Simulation summary

Compound & Space group & Case & Method & Remark & Result \\
\hline
Pb6S5 & C2/m & (110) surface, 5.9 Å film & HSE03 & doubtful: it includes the strain energy of another functional's geometry & surface energy 0.2 J/m² \\
ordered Hf₀.₅Ti₀.₅S₀.₅Se₁.₅ & C2/m & free-standing 2D crystal, 1-layer-thick film & SOGGA & doubtful: it includes the strain energy of another functional's geometry & formation energy -1.2 eV per atom \\